Calculated properties

Formula; Space group; Case; Functional; Remark; Result
GeSn11; P31m; +3% shear deformation between [0001] and [1-100]; PET-OMat-S (machine-learned potential); -; "strain energy per atom 1.870 meV/atom; shearing stress 0.572 GPa"
RuCuAl4; P4/mmm; under biaxial strain of +2.25% in the (001) plane, other dimensions fixed; MACE-MPA-0 (machine-learned potential); -; "strain energy per atom 10.02 meV/atom; half-trace of the in-plane stress tensor (compression negative) 4.101 GPa"
GeSi13; Cm; -0.8% [010] uniaxial strain; Tersoff (force field); -; "strain energy per atom 0.568 meV/atom; uniaxial normal stress (compression negative) -1.108 GPa"
Mo15Sn2Se19; R-3c; -1% biaxial strain in the (0001) plane; PET-MAD-S 1.6 (machine-learned potential); -; "strain energy per atom 0.690 meV/atom; half-trace of the in-plane stress tensor (compression negative) -0.491 GPa"
ordered In0.25Al0.75P; Amm2; under biaxial strain of +1% in the (100) plane; OFR2; -; "strain energy per atom 2.051 meV/atom; half-trace of the in-plane stress tensor (compression negative) 1.611 GPa"
In2GaSe2S; P3m1; +3.6% shear deformation between [1-100] and [0001]; SevenNet-l3i5+D3(BJ) (machine-learned potential); -; "strain energy per atom 0.752 meV/atom; shearing stress 0.256 GPa"
Sb4Te3; R-3m; +1.8% shear deformation between [11-20] and [0001]; HSE06; -; "strain energy per atom 0.872 meV/atom; shearing stress 0.478 GPa"
Ti5Co2; C2/c; +2% [010] uniaxial strain; r2SCAN+rVV10; -; "strain energy per atom 2.289 meV/atom; uniaxial normal stress (compression negative) 2.141 GPa"
L12-ordered CoPt3; -; -1.5% [110] uniaxial strain; MACE-MPA-0 (machine-learned potential); -; "strain energy per atom 3.025 meV/atom; uniaxial normal stress (compression negative) -4.554 GPa"
RbTaP2O8; C2/m; +1.5% uniaxial strain along [001]; PET-MAD-S 1.6 (machine-learned potential); -; "strain energy per atom 0.329 meV/atom; uniaxial normal stress (compression negative) 0.433 GPa"
Pb2Sn2S3Te; Pmm2; -1.2% uniaxial strain along [100]; PET-OMat-S (machine-learned potential); -; "strain energy per atom 0.517 meV/atom; uniaxial normal stress (compression negative) -0.478 GPa"
SrMg2Hg2; I4/mmm; +0.8% biaxial strain in the (100) plane; MACE-MPA-0 (machine-learned potential); -; "strain energy per atom 0.157 meV/atom; half-trace of the in-plane stress tensor (compression negative) 0.111 GPa"
In6GaAs6Sb; R3m; under biaxial strain of +2.4% in the (0001) plane; PBEsol; -; "strain energy per atom 10.61 meV/atom; half-trace of the in-plane stress tensor (compression negative) 2.432 GPa"
Ni2Cu; P-3m1; -0.75% biaxial strain in the (0001) plane; EAM (force field); -; "strain energy per atom 1.457 meV/atom; half-trace of the in-plane stress tensor (compression negative) -2.839 GPa"
Ca3SiO; Imma; under biaxial strain of -1.5% in the (010) plane; PBEsol; -; "strain energy per atom 4.475 meV/atom; half-trace of the in-plane stress tensor (compression negative) -2.439 GPa"
In3GaAsSb3; R3m; under biaxial strain of -1.6% in the (10-10) plane; PET-OMat-S (machine-learned potential); -; "strain energy per atom 4.132 meV/atom; half-trace of the in-plane stress tensor (compression negative) -1.264 GPa"
Ba2CaTaO6; C2/m; under biaxial strain of +1% in the (001) plane, other dimensions fixed; MACE-MPA-0 (machine-learned potential); -; "strain energy per atom 2.087 meV/atom; half-trace of the in-plane stress tensor (compression negative) 2.063 GPa"
Pt5Ni4Co; P4/mmm; +1.8% shear deformation between [110] and [001]; EAM (force field); -; "strain energy per atom 1.137 meV/atom; shearing stress 1.599 GPa"
InSiS3; P-31m; +3% uniaxial strain along [1-100], other dimensions held; r2SCAN+D3(BJ); -; "strain energy per atom 7.273 meV/atom; uniaxial normal stress (compression negative) 3.509 GPa"
Ce2Ru2Al2C; C2/m; -1.5% [100] uniaxial strain; SevenNet-0 (machine-learned potential); -; "strain energy per atom 0.978 meV/atom; uniaxial normal stress (compression negative) -1.077 GPa"
NiAgCu5; R3m; under biaxial strain of -1% in the (0001) plane; EAM (force field); -; "strain energy per atom 1.601 meV/atom; half-trace of the in-plane stress tensor (compression negative) -2.103 GPa"
ordered Mg0.875Zn0.125; P-6m2; +1% [1-100] uniaxial strain; BEEF-vdW; -; "strain energy per atom 0.350 meV/atom; uniaxial normal stress (compression negative) 0.633 GPa"
ordered Al0.5Ga1.5O3; R3; under biaxial strain of +1% in the (0001) plane; GFN1-xTB (tight binding); -; "strain energy per atom 1.947 meV/atom; half-trace of the in-plane stress tensor (compression negative) 2.949 GPa"
Ag2GeS3; Cc; +3% biaxial strain in the (001) plane, other dimensions held; r²SCAN; -; "strain energy per atom 14.29 meV/atom; half-trace of the in-plane stress tensor (compression negative) 3.294 GPa"
KLiNb2S6; R3; under biaxial strain of +3% in the (10-10) plane, other dimensions fixed; MACE-MPA-0 (machine-learned potential); -; "strain energy per atom 6.522 meV/atom; half-trace of the in-plane stress tensor (compression negative) 1.215 GPa"
chalcopyrite CdSnAs2; -; under biaxial strain of +0.75% in the (110) plane; r²SCAN; -; "strain energy per atom 0.909 meV/atom; half-trace of the in-plane stress tensor (compression negative) 0.768 GPa"
Pb4Ge3Sn; Cmm2; +2% biaxial strain in the (100) plane; PBEsol; doubtful; strain energy per atom 4.031 meV/atom
TiTaNiCu2; P4/nmm; under biaxial strain of -3.6% in the (110) plane, other dimensions fixed; PET-OMat-S (machine-learned potential); -; "strain energy per atom 48.70 meV/atom; half-trace of the in-plane stress tensor (compression negative) -17.12 GPa"
Ti3NiS6; R-3; +1.5% uniaxial strain along [1-100]; PET-OMAD-S (machine-learned potential); -; "strain energy per atom 1.350 meV/atom; uniaxial normal stress (compression negative) 1.794 GPa"
Sc3CuO; Cmcm; -1% [100] uniaxial strain; PET-OMat-S (machine-learned potential); -; "strain energy per atom 0.617 meV/atom; uniaxial normal stress (compression negative) -1.249 GPa"
eta2-AlCu; -; under biaxial strain of +2.25% in the (001) plane, other dimensions fixed; PET-OMat-S (machine-learned potential); -; "strain energy per atom 10.72 meV/atom; half-trace of the in-plane stress tensor (compression negative) 5.138 GPa"
hcp Mg; P63/mmc; under biaxial strain of +3% in the (0001) plane, other dimensions fixed; PET-OMat-S (machine-learned potential); -; "strain energy per atom 9.048 meV/atom; half-trace of the in-plane stress tensor (compression negative) 1.986 GPa"